Simulation summary

fluorinated monoclinic HfO2(-111) surface (18.3 F/nm²), O atom (bonded to Ru, and to Hf of the surface) of intact adsorbed RuO4, at a coverage of 0.76/nm²
functional: HSE06 ΔSCF on r2SCAN+rVV10 geometries
remark: its lab check passed, but had no case like this; the surface is metastable, as it has a lower form; a bond of the surface opens; less sure, as electrons probably drifted into a level that the hole pulls down
O 1s binding energy (referenced to the vacuum level of the adsorbate-free surface, calibrated to one measured line): 539.15 eV
binding energy offset of the oxygen 1s photoemission peak from the substrate's own peak: 1.20 eV

amorphous SiO2 with a surface fluorine density of 4.1 nm⁻², surface O atom (bonded to 2 Si, and to Al of the adsorbate; 0.9 Å below the adsorbate-free surface's top heavy atom) beside reacted AlMe2Cl (split into CH3AlCl (on O) and CH3 (on Si)), at a coverage of 0.69/nm²
functional: r2SCAN ΔSCF on r2SCAN+rVV10 geometries
remark: its lab check passed, but had no case like this; one small patch, and a learned potential made the glass; the surface is metastable, as it has a lower form; other products may be lower
O 1s binding energy (referenced to the vacuum level of the adsorbate-free surface, calibrated to one measured line): 539.99 eV
binding energy offset of the oxygen 1s photoemission peak from the substrate's own peak: 1.19 eV
initial-state part of BE(O 1s) − BE(substrate O 1s): 1.35 eV
final-state contribution to the O 1s core-level shift relative to the substrate peak: -0.16 eV

amorphous Al2O3 with a surface OH density of 7.2 nm⁻², surface O atom (bonded to H and 2 Al; donating an H bond to O; 2.5 Å below the adsorbate-free surface's top heavy atom) beside intact adsorbed TiF4, at a coverage of 0.90/nm²
functional: r2SCAN ΔSCF on r2SCAN+rVV10 geometries
remark: its lab check passed, but had no case like this; one small patch, and a learned potential made the glass; the surface is metastable, as it has a lower form; partly dissociated, with a bond stretched by over 18%; a bond of the surface opens
O 1s binding energy (referenced to the vacuum level of the adsorbate-free surface, calibrated to one measured line): 538.13 eV
binding energy offset of the oxygen 1s photoemission peak from the substrate's own peak: 2.10 eV
initial-state part of BE(O 1s) − BE(substrate O 1s): 1.43 eV
final-state contribution to the O 1s core-level shift relative to the substrate peak: 0.67 eV

amorphous InGaZnO4 with 6.9 OH per nm², surface O atom (bonded to H and In, and to Al of the adsorbate; 0.3 Å above the adsorbate-free surface's top heavy atom) beside the adsorbed product of the step O-AlMe2* + H2O → O-AlMe(OH)* + CH4 (earlier: AlMe3 monomer binds at O-H and loses Me as CH4), coverage 0.86 per nm²
functional: PBEsol ΔSCF on r2SCAN+rVV10 geometries
remark: its lab check passed, but had no case like this; one small patch, and a learned potential made the glass; the surface is metastable, as it has a lower form; the product may have lower forms
O 1s binding energy (referenced to the vacuum level of the adsorbate-free surface, calibrated to one measured line): 536.95 eV
binding energy offset of the oxygen 1s photoemission peak from the substrate's own peak: 2.31 eV